Calculated properties

- K2AgLiTeSe in I212121: r2SCAN+D4 (remark: doubtful: it includes the strain energy of another functional's geometry) formation energy per atom -1.03 eV atom⁻¹
- HfZrMoIr in P4mm: MS-B86bl formation energy per atom -0.51 eV atom⁻¹